DFT results

Compound  Space group  Case  Theory  Remark  Result
4H-SiC  P63mc  P on C's site next to Ti on Si's site, 4H polytype, charge +1, on the C site with 4 Si at 1.89 Å and the Si site with 4 C at 1.88 to 1.89 Å, atom: Ti with 4 C at 1.98 to 2.31 Å, 1 P at 2.39 Å and 3 Si at 2.64 Å, part of the defect  r²SCAN ΔSCF  such values missed their lab check, which had only other elements  Ti 2p XPS chemical shift vs. Ti on the Si site (q = 0) 0.04 eV; initial-state Ti 2p binding-energy shift with respect to the Ti_Si defect with charge 0 0.10 eV; final-state component of the Ti 2p CLS (vs. Ti_Si with q = 0) -0.06 eV
the reaction Rh(MeCp)(chd)* → Rh(cyclo[C(CH2)CHCHCHCH])(chd)* + H* on Rh(211) precovered with 7.3 CO per nm²  -  1.78 nm² cell, chd: 1,3-cyclohexadiene  RPBE//rev-vdW-DF2  the barrier may be too high, as the path starts above the reactants' lowest state; the reactant is unbound in this method, so this means little  ETS − EIS, with the adsorbed reactant as initial state 0.66 eV